{"formula": "ZrSnSSe₃", "sg": "P3m1", "case": "under biaxial strain of +1.2% in the (0001) plane", "xc": "HSE06@PBE", "calculated minimum direct band gap [eV]": 1.843}
{"formula": "Ba₂ZrSi₂O₈", "sg": "P4bm", "xc": "PBE+U", "calculated minimum direct band gap [eV]": 4.564}